[r2SCAN+rVV10] a single Pt adatom on bare AlN(10-10): nearest-neighbour distance to N at the saddle point for the most facile hop = 2.19 Å, saddle-point height over the outermost atom of the clean surface, lowest-energy hopping path = 1.62 Å, net atomic charge from Bader analysis at the saddle of the easiest hop = -0.55 e, size of the adatom's Hirshfeld spin moment at the activated state of the easiest hop = 0.07 μ_B
[PBE0-D3(BJ)//ωB97X-D3(BJ)] gas-phase ion-pair formation e⁻ + GaMe(NEt2) → Ga(NEt2)⁺ + CH3⁻ + e⁻ (remark: not checked against measurements): thermochemical onset at 0 K = 8.29 eV
[scalar-relativistic PBE0] an isolated pair of neutral O and Rb atoms, lowest electronic state found, relative to the separate atoms (remark: not checked against measurements): pair potential V(r) at r = 0.15 Å = 9843.6 eV, pair potential V(r) at r = 0.2 Å = 5726.0 eV, pair potential V(r) at r = 0.25 Å = 3688.4 eV, pair potential V(r) at r = 0.3 Å = 2440.7 eV, pair potential V(r) at r = 0.35 Å = 1664.4 eV, pair potential V(r) at r = 0.4 Å = 1170.7 eV
[harmonic transition-state theory on optB88-vdW//rev-vdW-DF2] dissociation of adsorbed MoOCl4 into adsorbed MoCl4 and O on C2H5-precovered Mo(110) (3.6 C2H5 per nm²), surface cell area 1.12 nm² (remark: the same calculation in rev-vdW-DF2 missed its lab check on clean surfaces' barriers; the layer rearranges into a higher form than its reference, and a lower one may exist; an adsorbed state may be short-lived; it may split as it lands; the barrier may be too high, as the path starts above the reactants' lowest state; may be too fast, as any rise to the separated fragments isn't counted): log10 of the rate constant of the forward reaction in s⁻¹ at 200 °C = 7.4, log10 of the rate constant of the forward reaction in s⁻¹ at 300 °C = 8.3, log10 of the rate constant of the forward reaction in s⁻¹ at 400 °C = 9.0
[DFT-r2SCAN] fcc Al, Au_Al defect (remark: the same calculation in PBEsol missed its lab check): isotropic elastic dipole (positive for lattice expansion) = 0.2 eV
[optB88-vdW//rev-vdW-DF2] dissociation of an adsorbed C6 chain into CCCC* and C2* on the Si-terminated Mo3Si(110) surface, chain-C6: a chain of bare carbon atoms (remark: the same calculation in rev-vdW-DF2 missed its lab check): activation energy from the adsorbed reactant = 1.06 eV
[PBEsol on r2SCAN geometries] cubic SiGe in F-43m, lattice Si atom given an initial recoil energy, individual trajectory, 144-atom cell, T = 0 K, struck atom bound to 4 Ge atoms and given 9.95 eV of kinetic energy, directed about 3° from [-1-1-1] and 68° from the direction of a bonding partner, Ge atom 4.1 Å forward along the recoil axis at a lateral offset of 2.1 Å (remark: not checked against measurements): E_stored (relaxed defect configuration) = 5.49 eV
[transition-state theory on r2SCAN+rVV10] clean Ru(0001), reaction RuCp2 → C10H9Ru* + H* (by C-H scission; RuCp2 = bis(cyclopentadienyl)ruthenium) at a full inhibitor layer of butylphosphonic acid (bound by BuPO3H2 → PC4H10O3* + ½ H2; 5.7 per nm²), 1.57 nm² supercell, gas pressure 10 Pa (remark: not checked against measurements; a structure isn't fully relaxed; an inhibitor lifts off the surface, over an unknown barrier; from a constrained structure, not a true saddle; includes a rearrangement of the surface; the final products' energy is unknown; the inhibitors move aside, over an unknown barrier; the reference layer relaxed to a lower form; with estimated vibrations): log₁₀ of the net reaction rate per surface site (s⁻¹) at 150 °C, side reactions ignored = -53.5, log₁₀ of the net reaction rate per surface site (s⁻¹) at 250 °C, side reactions ignored = -43.4, log₁₀ of the net reaction rate per surface site (s⁻¹) at 350 °C, side reactions ignored = -36.4